{"compound": "Ni0.25Mg0.75TiO3", "space_group": "#148", "system": "random solid solution", "method": "r²SCAN+U", "mean nearest-neighbor Ni–O bond distance [Å]": 2.09, "mean nearest-neighbor Mg–O bond distance [Å]": 2.10}
{"compound": "Cd0.75Ti0.25S", "space_group": "#186", "system": "random solid solution", "method": "r²SCAN+rVV10", "mean nearest-neighbor Cd–S bond distance [Å]": 2.54, "mean nearest-neighbor Ti–S bond distance [Å]": 2.46}
{"compound": "Cu2CdSnTe2.5S1.5", "space_group": "I-42m", "system": "random alloy", "method": "r²SCAN+rVV10", "mean nearest-neighbor Cu–Te bond distance [Å]": 2.58, "mean nearest-neighbor Cu–S bond distance [Å]": 2.30, "mean nearest-neighbor Cd–Te bond distance [Å]": 2.81, "mean nearest-neighbor Cd–S bond distance [Å]": 2.58, "mean nearest-neighbor Sn–Te bond distance [Å]": 2.77, "mean nearest-neighbor Sn–S bond distance [Å]": 2.49}
{"compound": "La0.5Sr0.5Rh2Ge2", "space_group": "#139", "system": "random solid solution", "method": "r²SCAN", "mean nearest-neighbor La–Rh bond distance [Å]": 3.40, "mean nearest-neighbor La–Ge bond distance [Å]": 3.27, "mean nearest-neighbor Sr–Rh bond distance [Å]": 3.41, "mean nearest-neighbor Sr–Ge bond distance [Å]": 3.29}
{"compound": "BaNb0.75Ti0.25O3", "space_group": "#221", "system": "random solid solution", "method": "r²SCAN", "mean nearest-neighbor Nb–O bond distance [Å]": 2.04, "mean nearest-neighbor Ti–O bond distance [Å]": 2.03}
{"compound": "CuGa0.25B0.75S2", "space_group": "#122", "system": "random solid solution", "method": "r²SCAN", "mean nearest-neighbor Ga–S bond distance [Å]": 2.25, "mean nearest-neighbor B–S bond distance [Å]": 1.96}
{"compound": "Mg0.75Zn0.25Se", "space_group": "#186", "system": "random solid solution", "method": "r²SCAN+rVV10", "mean nearest-neighbor Mg–Se bond distance [Å]": 2.56, "mean nearest-neighbor Zn–Se bond distance [Å]": 2.47}
{"compound": "Ca0.35Sr0.65MoO4", "space_group": "#88", "system": "random solid solution", "method": "r²SCAN", "mean nearest-neighbor Ca–O bond distance [Å]": 2.50, "mean nearest-neighbor Sr–O bond distance [Å]": 2.58}
{"compound": "Sr4Ir0.75Pd0.25O6", "space_group": "#167", "system": "random solid solution", "method": "r²SCAN", "mean nearest-neighbor Ir–O bond distance [Å]": 2.06, "mean nearest-neighbor Pd–O bond distance [Å]": 2.06}
{"compound": "Ti0.875Hf0.125O2", "space_group": "#61", "system": "random solid solution", "method": "r²SCAN", "mean nearest-neighbor Ti–O bond distance [Å]": 1.97, "mean nearest-neighbor Hf–O bond distance [Å]": 2.06}
{"compound": "Bi8Te6.75Se2.25", "space_group": "#166", "system": "random solid solution", "method": "r²SCAN+rVV10", "mean nearest-neighbor Bi–Te bond distance [Å]": 3.15, "mean nearest-neighbor Bi–Se bond distance [Å]": 3.01}
{"compound": "Sc0.125Bi0.875VO4", "space_group": "#141", "system": "random solid solution", "method": "r²SCAN", "mean nearest-neighbor Sc–O bond distance [Å]": 2.29, "mean nearest-neighbor Bi–O bond distance [Å]": 2.44}
{"compound": "Sr0.5La0.5Al4", "space_group": "#139", "system": "random solid solution", "method": "r²SCAN", "mean nearest-neighbor Sr–Al bond distance [Å]": 3.47, "mean nearest-neighbor La–Al bond distance [Å]": 3.46}
{"compound": "Lu2Ti0.7Sn1.3O7", "space_group": "#227", "system": "random solid solution", "method": "r²SCAN", "mean nearest-neighbor Ti–O bond distance [Å]": 1.96, "mean nearest-neighbor Sn–O bond distance [Å]": 2.04}
{"compound": "AgIn0.65Ga0.35Te2", "space_group": "#122", "system": "random solid solution", "method": "r²SCAN+rVV10", "mean nearest-neighbor In–Te bond distance [Å]": 2.80, "mean nearest-neighbor Ga–Te bond distance [Å]": 2.64}
{"compound": "Ga0.1In0.9TaO4", "space_group": "#13", "system": "random solid solution", "method": "r²SCAN", "mean nearest-neighbor Ga–O bond distance [Å]": 2.03, "mean nearest-neighbor In–O bond distance [Å]": 2.17}
{"compound": "Ba3Nb0.5As1.5O8", "space_group": "#166", "system": "random solid solution", "method": "r²SCAN", "mean nearest-neighbor Nb–O bond distance [Å]": 1.84, "mean nearest-neighbor As–O bond distance [Å]": 1.70}
{"compound": "AgInTe1.5Se0.5", "space_group": "I-42d", "system": "random alloy", "method": "r²SCAN+rVV10", "mean nearest-neighbor Ag–Te bond distance [Å]": 2.77, "mean nearest-neighbor Ag–Se bond distance [Å]": 2.65, "mean nearest-neighbor In–Te bond distance [Å]": 2.80, "mean nearest-neighbor In–Se bond distance [Å]": 2.63}
{"compound": "Nb2Ga0.5Sn0.5C", "space_group": "#194", "system": "random solid solution", "method": "r²SCAN", "mean nearest-neighbor Nb–Ga bond distance [Å]": 2.90, "mean nearest-neighbor Nb–Sn bond distance [Å]": 2.92, "average Ga–Ga nearest-neighbor distance [Å]": 3.13, "mean nearest-neighbor Ga–Sn bond distance [Å]": 3.19, "average Sn–Sn nearest-neighbor distance [Å]": 3.25}
{"compound": "Pb0.244Mg0.756Se", "space_group": "#225", "system": "random solid solution", "method": "r²SCAN+rVV10", "mean nearest-neighbor Pb–Se bond distance [Å]": 2.98, "mean nearest-neighbor Mg–Se bond distance [Å]": 2.78}
{"compound": "NiTaSbO6", "space_group": "P42/mnm", "system": "random alloy", "method": "r²SCAN+U", "mean nearest-neighbor Ta–O bond distance [Å]": 1.99, "mean nearest-neighbor Sb–O bond distance [Å]": 1.99}
{"compound": "In2Si0.7Ge1.3O7", "space_group": "#12", "system": "random solid solution", "method": "r²SCAN", "mean nearest-neighbor Si–O bond distance [Å]": 1.63, "mean nearest-neighbor Ge–O bond distance [Å]": 1.75}
{"compound": "Sr0.905Ba0.095TiO3", "space_group": "Pm-3m", "system": "random alloy", "method": "r²SCAN", "mean nearest-neighbor Sr–O bond distance [Å]": 2.77, "mean nearest-neighbor Ba–O bond distance [Å]": 2.81}
{"compound": "AgIn0.5Sc0.5O2", "space_group": "#166", "system": "random solid solution", "method": "r²SCAN", "mean nearest-neighbor In–O bond distance [Å]": 2.18, "mean nearest-neighbor Sc–O bond distance [Å]": 2.12}
{"compound": "Lu0.5Ho1.5Ge2O7", "space_group": "#92", "system": "random solid solution", "method": "r²SCAN", "mean nearest-neighbor Lu–O bond distance [Å]": 2.30, "mean nearest-neighbor Ho–O bond distance [Å]": 2.32}
{"compound": "Mo0.5Cr0.5P4", "space_group": "#15", "system": "random solid solution", "method": "r²SCAN", "mean nearest-neighbor Mo–P bond distance [Å]": 2.43, "mean nearest-neighbor Cr–P bond distance [Å]": 2.37}
{"compound": "W0.641Sn0.359S2", "space_group": "#160", "system": "random solid solution", "method": "r²SCAN+rVV10", "remark": "The semilocal gap was 0.05 eV narrower at other k-points than at the end members' valleys, so the gap is too wide by about that", "mean nearest-neighbor W–S bond distance [Å]": 2.43, "mean nearest-neighbor Sn–S bond distance [Å]": 2.60}
{"compound": "Ga0.867Ir0.133As", "space_group": "#216", "system": "random solid solution", "method": "r²SCAN", "mean nearest-neighbor Ga–As bond distance [Å]": 2.46, "mean nearest-neighbor Ir–As bond distance [Å]": 2.37}
{"compound": "GaN0.938Sb0.062", "space_group": "#186", "system": "random solid solution", "method": "r²SCAN", "mean nearest-neighbor Ga–N bond distance [Å]": 1.97, "mean nearest-neighbor Ga–Sb bond distance [Å]": 2.40}
{"compound": "YSi0.5Co0.5", "space_group": "#63", "system": "random solid solution", "method": "r²SCAN", "average Si–Si nearest-neighbor distance [Å]": 2.43, "mean nearest-neighbor Si–Co bond distance [Å]": 2.40, "average Co–Co nearest-neighbor distance [Å]": 2.24}
{"compound": "Ni0.75Fe0.25Ta2O6", "space_group": "#136", "system": "random solid solution", "method": "r²SCAN+U", "mean nearest-neighbor Ni–O bond distance [Å]": 2.09, "mean nearest-neighbor Fe–O bond distance [Å]": 2.13}
{"compound": "LaRhCoGe2", "space_group": "I4/mmm", "system": "random alloy", "method": "r²SCAN", "mean nearest-neighbor Rh–Ge bond distance [Å]": 2.46, "mean nearest-neighbor Co–Ge bond distance [Å]": 2.38}